Calculated properties

We ran LAK with a full core hole on r2SCAN geometries on an O atom (neighbours Ga at 1.86 Å (which has 5 O), Ga at 1.88 Å (4 O), In at 2.31 Å (4 O), In at 2.42 Å (6 O); 3.77 Å from the defect) at an O vacancy (charge 0; the missing O was bonded to 3 In and 1 Zn; nearest metals In at 1.7 Å, Zn at 1.7 Å, In at 2.3 Å, In at 2.6 Å and Ga at 3.6 Å) in InGaZnO4 with an amorphous structure (spectral broadening 1 eV, measured ZnO peak used as the energy calibration standard) (remark: not checked against measurements; a learned potential made the glass) and found that its O K-edge absorption cross section at the 1st of 2 peaks is 1.18 Mb and its σ_abs at O K-edge peak 2 of 2 is 0.68 Mb.

When gaseous Mo(CO)5⁻ (doublet, anion of: pentacarbonylmolybdenum) is calculated with ωB97X-D3(BJ), the center-to-ligand d_min(Mo–C) is 1.933 Å, the maximum centre-to-ligand Mo–C distance is 2.030 Å, the narrowest C–Mo–C angle is 89 degrees and the largest carbon–molybdenum–carbon bond angle is 172 degrees.

When gas-phase elimination of atomic chlorine from TaCl4(NC4H8)⁺ yielding TaCl3(NC4H8)⁺ (ligand: pyrrolidino) is calculated with ωB97M-V//ωB97X-D3(BJ) (remark: not checked against measurements), the 0 K dissociation energy is 1.82 eV.

We ran DFT (PBEsol) on vacancy-mediated Be diffusion on the In sublattice in bixbyite In2O3 (Ia-3) (path: the lowest for long-range travel, charge -4) (remark: the pair may not be bound; a rival form or path lies close; not checked against measurements) and found that its migration volume ΔV_m = ∂E_m/∂P is 0.6 Å^3, its dE_m/dε for in-plane biaxial strain, (001) plane (ε > 0 in tension, min. over orientations) is -59 meV/%, its dE_m/dε for in-plane biaxial strain, (001) plane (ε > 0 in tension, max. over orientations) is 98 meV/%, its lower limit over orientations of the slope of hopping barrier versus tensile strain, uniaxial loading along [110] is -73 meV/% and its highest change in migration barrier per unit tensile strain over all orientations, uniaxial stress along [110] is 40 meV/%.

When F_i diffusion in Pt (Fm-3m) (highest saddle point along the three-dimensional migration path, F with 4 Pt in its first coordination shell) is calculated with DFT (r2SCAN) (remark: run without spin, though r2SCAN would give the crystal moments), the q_Bader(F) is -0.65 e and the QTAIM atomic basin volume of F is 7.5 Å^3.

We ran r2SCAN ΔSCF on r2SCAN+rVV10 geometries on a Cl atom (bonded to 3 Mo of the surface; one of 4 alike) of reacted Si2Cl6 (split into 2 × ClSi (on Mo) and 4 × Cl (on Mo)) on bare Mo(110) (coverage 0.89 per nm²) (remark: not checked against measurements; other products may be lower) and found that its Cl 2p3/2 core-electron binding energy shift (ΔCEBE) relative to Cl bound to Si in an isolated Si2Cl6 molecule once the adsorbate-free substrate's work function is added is -2.58 eV, its initial-state Cl 2p3/2 chemical shift referenced to Si-bonded Cl in the free Si2Cl6 molecule, after adding the surface's pre-adsorption work function is 0.43 eV and its Cl 2p3/2 final-state shift (screening part only) vs. Si-bonded Cl in Si2Cl6(g), after adding the adsorbate-free surface work function is -3.01 eV.

We ran r2SCAN+rVV10 on the band of the antisymmetric C-H stretch of CH3 bonded to N (the higher in wavenumber of 2 such; 4 modes per cell) at the reacting site after the step Hf(NEtMe)4 → Hf(NEtMe)3* + NEtMe* on bare β-Si3N4(0001) (1.5 nm² cell) (remark: not checked against measurements; the product may have lower forms) and found that its IR intensity per cell with the field normal to the surface is 6.5 km/mol.

When a neutral Zr atom interacting with a neutral Xe atom in vacuum (lowest-energy state found, classical scattering from the repulsive branch, as a function of c.m. collision energy) is calculated with scalar-relativistic LDA (remark: not checked against measurements), the transport cross section at 100 eV is 5.87 Å², the transport cross section at 300 eV is 3.59 Å², the transport cross section at 1000 eV is 1.92 Å² and the transport cross section at 3000 eV is 1.03 Å².

We ran LAK on r2SCAN geometries on an O atom (bonded to 1 In and 2 Ga; 3.75 Å from the defect) at interstitial H (charge -1; as H on metal; nearest metals In at 1.9 Å, In at 2.0 Å, Zn at 2.8 Å, In at 2.9 Å and Ga at 3.2 Å) in amorphous In-Ga-Zn oxide (In:Ga:Zn = 1:4:1) (remark: such values missed their lab check; a learned potential made the glass; usually not the lowest form at this charge) and found that its ¹⁷O quadrupole coupling constant (C_Q) is 4.70 MHz.

We ran optB88-vdW//r2SCAN+rVV10 on bis(cyclopentadienyl)dihydridomolybdenum adsorbed on a full inhibitor layer of bis(dimethylamino)dimethylsilane (bound by SiMe2(NMe2)2 → SiC4H12N* + C2H6N*; 1.3 per nm²) on clean W(110) (A = 1.48 nm² per cell) (remark: not checked against measurements) and found that its ΔE_ads for the molecularly adsorbed state (negative = stable) is -0.82 eV.

We ran DLPNO-CCSD(T)/CBS//B3LYP-D4 plus ωB97M-V/SMD solvation on the aqueous reaction with reactants SiH2F(SiH3) and H2O2 and products SiH2F(OSiH3) and H2O (pure water as a continuum only, non-dissociated solutes at 1 mol/L) (remark: checked against only a few measurements) and found that its ΔG of reaction (25 °C) is -546.3 kJ/mol.

When the oxidation by aqueous Br2 of the Si–Si bond in silicon modeled as a Si(OH)3–SiH3 cluster (+3 explicit H2O, 1 M etchant, 1-step oxidation) is calculated with PBE0-D3(BJ)/SMD//B3LYP-D4 (remark: this method missed its lab check), the largest free energy barrier at 25 °C measured from the reactants or any preceding minimum is 54.9 kJ/mol and the log10 of the Eyring rate constant per bond (s⁻¹) at 25 °C and 1 M etchant is 3.2.